DFT results

Compound	System	Theory	Remark	Log10 of the uptake rate on TiN(100) over that on Al2O3 (150 °C)
uncovered TiN(100) compared with amorphous Al2O3 having an OH density of 7.2 nm⁻²	initial uptake of Mo(C6H6)2 after the inhibitor bis(dimethylamino)dimethylsilane (100 Pa; a layer with a one-molecule gap in each cell wherever it stays), at 10 Pa precursor	transition-state theory on r2SCAN+rVV10 (no better than guessing on published processes)	this method missed its lab check on sticking probabilities; first steps on ideal surfaces, not a film's selectivity; one patch of a glass that a learned potential made; the slab has a lower form; this approach missed its lab check on selectivity; uptake on TiN(100) is rough	10.6